Computed values

Within r²SCAN+D4, BaSrMgP2 (space group Cm, no. 8) is found to have a mean atomic volume of 28.6 Å^3/atom.
Cs2TlCl3 (space group Immm, no. 71) was studied in PBEsol (remark: doubtful), where its harmonic mean of the directional hole effective masses equals 1.285 m_0.
Within AM05, MnCo4Cd2In (space group Pmmm) is found to have an electronic DOS in a window of about ±0.2 eV centered on the Fermi energy of 1.181 states/eV per atom, a spin polarization near the Fermi level of -35.49 % and a highest spin magnetic moment among all atomic sites of 2.858 μB.
NaLiCdSnS3Se (space group P1, no. 1) was studied in PBEsol, where its calculated bandgap energy equals 1.35 eV.
CSi7 (space group Pmm2) was studied in PBEsol, where its mean atomic volume equals 17.1 Å^3/atom.
Within PET-MAD-S 1.6 (machine-learned potential), tetragonal lanthanum fluoride selenide is found to have a mean atomic volume of 20.7 Å^3/atom.
Within TM, IrRhZnGa (space group F-43m, no. 216) is found to have an electronic DOS in a window of about ±0.2 eV centered on the Fermi energy of 0.248 states/eV per atom and an avg. Fermi velocity vF of 8.986 10⁵ m/s.
Within HISS+SOC, Fr4ZnP2 (space group R-3m) is found to have a mean atomic volume of 44.7 Å^3/atom.
ordered Sr0.5Ca0.5O (space group R-3m, no. 166) was studied in rigid-ion Morse (force field), where its C44 equals 70.93 GPa, its Voigt-Reuss-Hill Poisson ratio ν_VRH equals 0.269, its polycrystalline P-wave velocity equals 6.142 km/s, its S-wave velocity of the polycrystalline material equals 3.453 km/s and its Debye characteristic temperature from elastic data equals 461.8 K.
Within vdW-DF2, CsBaCO3F (space group P-6m2, no. 187) (remark: without LO-TO splitting) is found to have an ω_max(Γ) of 1298 1/cm.
Within PBEsol, Ca3MgSc2Ag6 (space group I4mm, no. 107) is found to have a K0 of 58 GPa.
Within HISS+SOC, CaLu2SbN (space group P4/mmm, no. 123) (constrained to the CaLa2SbN lattice) is found to have an electronic DOS in a window of about ±0.2 eV centered on the Fermi energy of 0.764 states/eV per atom.
Within PET-OMAD-S (machine-learned potential), NbAl (space group Pnma) is found to have a mean atomic volume of 16.5 Å^3/atom.
Er2Ni2Sn (space group Immm) was studied in SevenNet-l3i5 (machine-learned potential) (remark: not the ground state), where its K0 equals 92 GPa.
Y2AlSi2 (space group Immm) (+1% biaxial strain in the (001) plane, other dimensions held) was studied in r²SCAN (remark: without LO-TO splitting), where its ω_max(Γ) equals 351 1/cm.
LaCuBi2 (space group P4/nmm, no. 129) was studied in r²SCAN+SOC (remark: doubtful), where its electronic DOS in a window of about ±0.2 eV centered on the Fermi energy equals 0.312 states/eV per atom.